Simulation summary

| Crystal | Case | Functional | Δz(MgF2, t = 110.67 fs) [Å] |
|---|---|---|---|
| initially bare MgO(100), then modified (O replaced by 2 F: 0.7 per nm²) | recoil ejection of MgF2 from the surface, kick along the outward normal to the group MgF2 as a whole with ligands that it shared with its neighbours, which has 4 Mg-O and 5 F-Mg bonds to the surface and whose Mg lies 1.41 Å below the highest atom, 1.41 nm² cell at 0 K, one trajectory after a recoil of 11.7 eV | r²SCAN molecular dynamics | 3.51 |